Simulation summary

At the DFT-r2SCAN level, AgAu₅ (Cm, no. 8) shows an unscreened Drude plasma frequency ħω_p of 8.31 eV, an unscreened plasma energy (minimum over polarisation directions) of 7.91 eV, a ħω of the lowest plasmon of 21.92 eV, a plasmonic figure of merit −ε′/ε″ at 633 nm of 3.8, an absorptance averaged over the solar spectrum in the opaque limit of 20 % and a visible light transmittance of a 10 nm film of 54 %. At the DFT-r2SCAN level, Sc₈CTe₃Se₃ (R3̄m, no. 166) shows a shortest Sc–C bond length of 2.27 Å, a shortest Sc–Se bond length of 2.64 Å and a shortest Sc–Te bond length of 2.95 Å. At the DFT-r2SCAN level, Sc₄Ru₂ZnSn (R3̄m, no. 166) (remark: metallic, and in good metals electrons carry most of the heat) shows a bulk-to-shear modulus ratio of 2.84, a longitudinal sound velocity vL of 5.16 km s⁻¹, a transverse elastic wave velocity vt of 2.53 km s⁻¹, a vm of 2.84 km s⁻¹, a θD of 322 K and an amorphous limit of the lattice thermal conductivity of 0.82 W m-1 K-1. According to DFT-r2SCAN, Sc₄TiPt₅ (P4/mmm, no. 123) has an elastic stiffness C11 of 187 GPa, an elastic stiffness C12 of 140 GPa, an elastic stiffness C13 of 136 GPa, an elastic stiffness C33 of 189 GPa, an elastic stiffness C44 of 52.6 GPa and an elastic stiffness C66 of 53.4 GPa. At the DFT-r2SCAN level, ZrTi2Ga (P4/mmm) shows a Re(ε) at 633 nm of 1.6 and an imaginary dielectric function ε2(633 nm) of 24. At the DFT-r2SCAN level, Ce₂Co₇B₃ (P6/mmm, no. 191) shows a Ce 5d electron count per atom (filled states) of 2.6, a normalized first moment of the occupied Ce 5d projected density of states about EF of -3.13 eV, a Ce 4f electron count per atom (filled states) of 1.1, a normalized first moment of the occupied Ce 4f projected density of states about EF of -1.04 eV, a Co 3d electron count per atom (filled states) of 7.8 and a normalized first moment of the occupied Co 3d projected density of states about EF of -2.41 eV. According to DFT-r2SCAN, Cs₂PtF₆ (P3̄m1, no. 164) has a Cs 5p electron count per atom (filled states) of 6.0, a centre of gravity of the occupied Cs 5p states with respect to the top of the valence band of -5.66 eV, a Pt 5d electron count per atom (filled states) of 7.4, a centre of gravity of the occupied Pt 5d states with respect to the top of the valence band of -3.03 eV, a F 2p electron count per atom (filled states) of 5.6 and a centre of gravity of the occupied F 2p states with respect to the top of the valence band of -3.17 eV. According to DFT-r2SCAN, Pd₄Pt₇Cu (P3̄m1, no. 164) has a mean net atomic charge of Pd from Bader analysis of 0.10 e, a mean net atomic charge of Pt from Bader analysis of -0.11 e and a mean net atomic charge of Cu from Bader analysis of 0.37 e. At the r2SCAN+rVV10 level, K₂TiS₃ (C2/c, no. 15) shows a bulk modulus K of 31 GPa. At the r2SCAN+rVV10 level, K₂CdPuS₄ (P2/m, no. 10) shows a calculated bandgap of 0.55 eV. At the DFT-r2SCAN level, SrAl₂SnSi (P3m1, no. 156) shows an unscreened Drude plasma frequency ħω_p of 2.08 eV, an unscreened plasma energy (minimum over polarisation directions) of 1.12 eV, a ħω of the lowest plasmon of 13.27 eV, an absorptance averaged over the solar spectrum in the opaque limit of 58 %, a visible light transmittance of a 10 nm film of 25 % and a width of the photon-energy range with hyperbolic dispersion of 0.07 eV. At the DFT-r2SCAN level, TaNiRuPt (Pmmm, no. 47) shows an ε″ (interband, 0.5 eV) of 27, an ε″ (interband, 0.75 eV) of 29, an ε″ (interband, 1 eV) of 28, an ε″ (interband, 1.25 eV) of 35, an ε″ (interband, 1.5 eV) of 37 and an ε″ (interband, 2 eV) of 42. At the DFT-r2SCAN level, HfPt₅Si (P4/mmm, no. 123) shows an absorption cross section per unit volume of a small sphere in water from 400 to 700 nm of 7.5 μm²/μm³ and an absorption cross section per unit volume of a small sphere in water from 700 to 1350 nm of 2.1 μm²/μm³. At the DFT-r2SCAN level, Sr₃Pt₄Al₄ (Cmcm, no. 63) shows an enthalpy of formation of -0.98 eV atom⁻¹. At the DFT-r2SCAN level, CeNiGa₂ (Cmmm, no. 65) shows a Ce 5d electron count per atom (filled states) of 2.2, a normalized first moment of the occupied Ce 5d projected density of states about EF of -2.22 eV, a Ce 4f electron count per atom (filled states) of 1.1, a normalized first moment of the occupied Ce 4f projected density of states about EF of -0.34 eV, a Ni 3d electron count per atom (filled states) of 8.8 and a normalized first moment of the occupied Ni 3d projected density of states about EF of -2.03 eV. At the DFT-r2SCAN level, SrBiIn2O6 (R3) shows a bulk-to-shear modulus ratio of 2.53, a longitudinal sound velocity vL of 5.17 km s⁻¹, a transverse elastic wave velocity vt of 2.63 km s⁻¹, a vm of 2.95 km s⁻¹, a θD of 362 K and an amorphous limit of the lattice thermal conductivity of 0.99 W m-1 K-1. At the r2SCAN + SOC level, TlIrCl₆ (R3̄m, no. 166) shows an energy separation of the spin-split valence bands of 0.00 meV, a spin-splitting coefficient αVB of 0.00 eV Å, a spin-orbit-induced spin splitting in the conduction band of 0.00 meV and a spin-splitting coefficient αCB of 0.00 eV Å. According to DFT-r2SCAN, Sm₃Co₃Ga (Cmcm, no. 63) has a shear modulus of 22.0 GPa, a modulus of elasticity of 59.9 GPa, a Poisson's ratio σ of 0.36, a D_calc of 8.24 g/cm3, a bulk modulus under hydrostatic loading of 72.9 GPa and an A^U of 0.36. At the DFT-r2SCAN level, La3Ni2Sn7 (Cmmm) shows an enthalpy of formation of -0.61 eV atom⁻¹. At the r2SCAN+rVV10 level, C₁₆H₁₁ClO₂ (P1̄, no. 2) shows an energy above the hull (EAH) of 205 meV per atom, a crystal binding energy relative to isolated atoms of 5.33 eV atom⁻¹ and a D_calc of 1.54 g/cm3. At the r2SCAN+rVV10 level, Rb₂Sc₂PaS₆ (C2/m, no. 12) shows a S 3p electron count per atom (filled states) of 4.8 and a centre of gravity of the occupied S 3p states with respect to the top of the valence band of -3.71 eV. At the DFT-r2SCAN level, Cu₃O₂(BO₃) (P2₁/c, no. 14) shows an elastic stiffness C11 of 61.5 GPa, an elastic stiffness C12 of 26.2 GPa, an elastic stiffness C13 of 51.8 GPa, an elastic stiffness C22 of 129 GPa, an elastic stiffness C23 of 58.7 GPa and an elastic stiffness C33 of 294 GPa. According to DFT-r2SCAN, LaAgSn (P6₃/mmc, no. 194) has an ε″ (interband, 0.5 eV) of 7.2, an ε″ (interband, 0.75 eV) of 9.7, an ε″ (interband, 1 eV) of 34, an ε″ (interband, 1.25 eV) of 34, an ε″ (interband, 1.5 eV) of 27 and an ε″ (interband, 2 eV) of 14. According to DFT-r2SCAN, YNiAl₄ (Cmcm, no. 63) has an Y 4d electron count per atom (filled states) of 2.4, a normalized first moment of the occupied Y 4d projected density of states about EF of -2.51 eV, a Ni 3d electron count per atom (filled states) of 8.9, a normalized first moment of the occupied Ni 3d projected density of states about EF of -2.61 eV, an Al 3p electron count per atom (filled states) of 2.2 and a normalized first moment of the occupied Al 3p projected density of states about EF of -3.52 eV.